Computed values

Q: What does r2SCAN give for FeCu2PbSe4 [I-42m, #121]?
A: The bulk modulus is 58 GPa.

Q: What does r2SCAN give for the (100) surface of SbP2O7 [P21/c] (remark: perhaps lowered by a distortion)?
A: The surface energy is 0.88 J/m².

Q: What does r2SCAN+U give for VNiLiO4 [Imma, #74] (remark: without scattering by spins)?
A: The a-axis lattice thermal conductivity κ_lat at room temperature (r2SCAN+U, phonon BTE) is 10.49 W/(m·K), the lattice thermal conductivity along the b axis at room temperature (BTE, r2SCAN+U) is 7.22 W/(m·K), the c-axis lattice thermal conductivity at room temperature from the Boltzmann transport equation with r2SCAN+U is 8.91 W/(m·K), the lattice thermal conductivity along the most conductive direction at room temperature (BTE, r2SCAN+U) is 10.49 W/(m·K) and the average lattice thermal conductivity of the isotopically pure crystal at room temperature (BTE, r2SCAN+U) is 8.95 W/(m·K).

Q: What does AMSET (on r2SCAN's bands) give for In2Te2S [Cc, #9] (wavelength: 405, thickness: 500, diameter: 20, bias: 1.2, gap: G0W0, bands: semilocal)?
A: The electron drift mobility in the photodiode is 151.6 cm2/V·s and the hole mobility in the photodiode is 25.1 cm2/V·s.

Task: estimate the r2SCAN result for the (1 1 0) facet of AlTc2 [I4/mmm, #139].
Answer: work function 4.68 eV

Task: estimate the Boltzmann equation in r2SCAN result for Ga2BaO3S [Imm2, #44].
Answer: wave-like tunneling fraction of the lattice thermal conductivity at room temperature from the Boltzmann transport equation with r2SCAN 20.09 %, κph anisotropy (most conductive over least conductive direction) at room temperature in r2SCAN 1.68, minimum over directions of the r2SCAN lattice thermal conductivity (LTC) at room temperature 1.26 W/(m·K), r2SCAN average phonon linewidth-to-frequency ratio at room temperature 4.3 % and average κL at room temperature (BTE, r2SCAN) 1.67 W/(m·K)

Q: What does PBEsol give for the (1 1 0) facet of Pt2Nb [Immm, #71]?
A: The work function is 4.98 eV.

Task: estimate the r2SCAN result for the (0 0 1) facet of LaRbSe4 [P4/nbm, #125] (remark: may be polar).
Answer: surface energy 0.73 J/m²

Q: What does r2SCAN give for MgSc3C [Pm-3m, #221]?
A: The total magnetic moment per atom is 0.19 Bohr magnetons per atom.

Task: estimate the r2SCAN result for Cs4P2Se9 [C2/c, #15].
Answer: bulk modulus 11 GPa

Q: What does PBE0, of the electrons alone, at long wavelengths give for BaDy2O4 [Pnma]?
A: The refractive index anisotropy (Δn) is 0.029 and the index of refraction is 1.959.

Task: estimate the r2SCAN result for the (1 0 0) facet of Ra4OF6 [P42/nmc, #137].
Answer: surface energy 0.43 J/m²

Measurements on YGa2 (P6/mmm) find a band gap of 0 eV (C32, a metal, no gap).
Task: estimate the PBEsol result for YGa2 [P6/mmm].
Answer: computed Eg 0.00 eV

Task: estimate the r2SCAN result for the (1 0 0) facet of CuHf2Si2 [P4/mbm, #127].
Answer: work function 4.09 eV

Q: What does r2SCAN+U give for Na4NiP2O8 [P21/c, #14]?
A: The E_f is -2.31 eV/atom.

Task: estimate the MPB, on r2SCAN+rVV10 with the gap of HSE06 result for BaCu2SnS4 [P3121].
Answer: shortest anomalous-dispersion wavelength λ_min of a waveguide 1071 nm